First-principles data

Task: estimate the PET-OMat-S (machine-learned potential) result for the (11-20) surface of AlCu [R-3m] (8.3 Å film).
Answer: surface energy 1.24 J/m²

Q: What does MACE-MPA-0 (machine-learned potential) give for the (110) surface of Fe2CoNi [P4/mmm] (5.1 Å film)?
A: The surface energy is 2.32 J/m².

Q: What does PBE give for the (001) face of tetragonal scheelite BiVO4 [I4_1/a, tetragonal] (5.8 Å thick layer) (remark: doubtful: it includes the strain energy of another functional's geometry)?
A: The surface energy is 0.39 J/m².

Q: What does PBEsol give for the (11-20) surface of wurtzite CdS [P63mc] (12.6 Å film) (remark: doubtful: it includes the strain energy of another functional's geometry)?
A: The surface energy is 0.38 J/m².

Task: estimate the LDA result for the (11-20) face of Ag2Cu3Cl4Br [R3m, rhombohedral] (7.9 Å thick layer) (remark: doubtful: it includes the strain energy of another functional's geometry).
Answer: surface energy 0.13 J/m²

Task: estimate the PBEsol+D3(BJ) result for the (11-20) face of Al2NP [R3m, rhombohedral] (6.9 Å thick layer) (remark: doubtful: it includes the strain energy of another functional's geometry).
Answer: surface energy 0.92 J/m²

Q: What does PBEsol give for the (010) face of ZnSiS3 [Cc, monoclinic] (5.6 Å thick layer)?
A: The surface energy is 0.51 J/m².

Q: What does PBE give for the (001) face of FeTi2S2Se2 [C2/m, monoclinic] (15.7 Å thick layer) (remark: doubtful: it includes the strain energy of another functional's geometry)?
A: The surface energy is 1.15 J/m².